Computed values

O dangling bond (backed by one Si) with added CH3 near the interface of SiO2 on the polar faces of 4H-SiC, 3.3 Å into the amorphous SiO₂ from interface 1, the Si face (0001) of 4H-SiC against SiO₂ by r2SCAN (remark: one site in one model; one charge is only metastable; a lower structure may be missing; the carrier is trapped on other atoms nearby; the same calculation in HSE06 missed its lab check) => position of the +1/0 charge transition level relative to the valence-band maximum of 4H-SiC -0.09 eV